Formula & Space group & System & Functional & Remark & Result \\
\hline
WP2 & No. 36 & silver incorporated on the tungsten sublattice (AgW), 8.33% Ag & LDA & doubtful: the average over energy may be far from the value at the Fermi level itself, and can even change the other way & DOS within ~0.4 eV of EF 0.239 states/eV per atom \\
LiNbOsSn & No. 216 & - & PBEsol+DMFT & - & largest long-lived d-shell local moment in the paramagnetic state 0.000 μB; largest equal-time local magnetic moment of any d shell 1.695 μB \\
In2AlAs2Sb & I-4m2 & (100) surface, 8.6 Å film & PBEsol & - & surface formation energy 0.54 J/m2 \\
Cu2SnCl6 & R3 & sheet, 1 layer & TASK & - & ionization potential (IP) 5.71 eV \\
TaVMoC2 & No. 160 & - & PBEsol & - & DOS within ~0.2 eV of EF 0.623 states/eV per atom; GH 146.3 GPa; VRH-averaged elastic modulus E 374.9 GPa; C11 486.7 GPa; C12 132.7 GPa; C13 218.2 GPa \\
RuCuZn2 (110) & No. 225 & 4.2 Å film & r2SCAN & - & nearest-neighbor distance averaged over all atoms 2.535 Å; geometric slab thickness excluding atomic radii 2.587 Å; shortest interatomic contact 2.505 Å \\
Sc10Sn3Sb3 & P31m & Al substituting for Sb, 1 in 9 & mBEEF & doubtful: it includes the strain energy of another functional's geometry & substitution energy E_sub 1.19 eV \\
HfZr2Ru3Co3Al3 & Imm2 & - & r2SCAN & doubtful: the gap is so narrow that the bands may be crossed or inverted & calculated band-gap energy 0.08 eV \\